Computed values

DFT (PBEsol) run on Sn₂S₃ (tin sesquisulfide), substitutional antimony on the sulfur site (Sb_S) (2-fold site) in a sheet, 1/18 substitution finished: calculated highest occupied to lowest unoccupied eigenvalue gap = 0.000 eV, calculated widest gap in the density of states around EF = 0.297 eV
hybrid DFT (HSE06) run on AgInS2 (R3m), Sn substituting for In, 25% Sn finished: calculated highest occupied to lowest unoccupied eigenvalue gap = 0.000 eV
DFT (PBEsol) run on TiS₃ (titanium trisulfide), neutral sulfur-on-titanium antisite (S_Ti) in a sheet, simulation box of 32 atoms finished: calculated highest occupied to lowest unoccupied eigenvalue gap = 0.130 eV
DFT (r2SCAN) run on In4Ga3Sb7 (Imm2) finished: calculated highest occupied to lowest unoccupied eigenvalue gap = 0.033 eV
r2SCAN+D3(BJ) run on monoclinic Sb₂AsS₂ (C2/m), substitutional cadmium on the arsenic site (Cd_As), 1/6 substitution finished: calculated highest occupied to lowest unoccupied eigenvalue gap = 0.000 eV
hybrid DFT (HSE06) run on β-Sr2SiO4 (P21/c), Ru substituting for Si, 1 in 4 finished: calculated highest occupied to lowest unoccupied eigenvalue gap = 2.692 eV
hybrid DFT (HSE06) run on trigonal Be₁₂Cd₄Zn₈Te₂₃Br (P3m1) finished: calculated highest occupied to lowest unoccupied eigenvalue gap = 0.000 eV
DFT (LDA) run on monoclinic Mg₂V₂O₇ (magnesium pyrovanadate) (C2/m), substitutional phosphorus on the oxygen site (P_O) (4-fold site), 1/21 substitution finished: calculated highest occupied to lowest unoccupied eigenvalue gap = 0.311 eV
rVV10 run on trigonal Mo₄S₇Te (P3m1) finished: calculated highest occupied to lowest unoccupied eigenvalue gap = 0.028 eV
vdW-DF3-opt1 run on monoclinic In₅Ga₂AsSb₆ (Cm) finished: calculated highest occupied to lowest unoccupied eigenvalue gap = 0.000 eV
DD-r2SCANH+SOC run on monoclinic BaSn₂O₃ (C2), neutral barium-site vacancy (V_Ba) (4-fold site), simulation box of 36 atoms (remark: doubtful: the k-mesh, or the interpolation on it, may be too coarse) finished: calculated highest occupied to lowest unoccupied eigenvalue gap = 0.271 eV
rVV10 run on Ge3Bi12Si2Te19 (P31m), far pair finished: calculated highest occupied to lowest unoccupied eigenvalue gap = 0.000 eV
DFT (LDA) run on trigonal Pb₅SnS₅Se (P3m1), substitutional tellurium on the selenium site (Te_Se), 1/4 substitution finished: calculated highest occupied to lowest unoccupied eigenvalue gap = 0.140 eV
DFT (PBEsol) run on triclinic Rh₆Bi₃Te₈Se (P1), closely spaced dopants finished: calculated highest occupied to lowest unoccupied eigenvalue gap = 0.000 eV
DFT (r2SCAN) run on tetragonal NaMg₂InSe₄ (I4̄2m), substitutional lead on the indium site (Pb_In), 1/5 substitution finished: calculated highest occupied to lowest unoccupied eigenvalue gap = 0.363 eV
optB88-vdW run on tetragonal SnGe₁₁ (P4̄m2), substitutional aluminum on the germanium site (Al_Ge) (site 1 of 6), 1/44 substitution finished: calculated highest occupied to lowest unoccupied eigenvalue gap = 0.000 eV